crystal & space group & system & method & remark & ⟨v$_{F}$⟩ [×10⁵ m/s] \\
\hline
BaPtAs & P2$_{1}$3 & crystal structure from r2SCAN & r2SCAN + spin-orbit coupling & without dispersion, so weakly bound layers or chains may lie too far apart & 2.80 \\
Mo$_{5}$As$_{4}$ & I4/m & crystal structure from r2SCAN & PBEsol & - & 3.96 \\
La4C5Cl2 & C2/m & r2SCAN structure, axes b < c < a & HSE06 & - & 5.51 \\
CaSn$_{3}$ & Pm$\bar{3}$m & crystal structure from r2SCAN & r2SCAN + spin-orbit coupling & the lattice has imaginary phonons at 295 K in one or more functionals & 10.0 \\
Cd$_{3}$In & Pm$\bar{3}$m & crystal structure from r2SCAN & LAK & the lattice has imaginary phonons at 295 K in one or more functionals & 16.0 \\
BaZnSn & P63/mmc & r2SCAN structure & PBEsol & - & 4.72 \\
MAX-phase Zr$_{2}$InN & - & crystal structure from r2SCAN & PBEsol & - & 4.81 \\
B2 osmium monosilicide & - & crystal structure from r2SCAN & r²SCAN & - & 12.6 \\
TaNiP$_{2}$ & Pnma & crystal structure from r2SCAN, cell edges b, a, c in order of increasing length & HSE06 & - & 5.42 \\
La$_{2}$RhIn$_{8}$ & P4/mmm & crystal structure from r2SCAN & PBEsol & - & 7.03 \\
HfPdGe & P2$_{1}$/m & crystal structure from r2SCAN, cell edges b, a, c in order of increasing length & r2SCAN + spin-orbit coupling & - & 3.07 \\
Sc3Cu4Ge4 & Immm & r2SCAN structure, axes a < b < c & LAK & - & 6.06 \\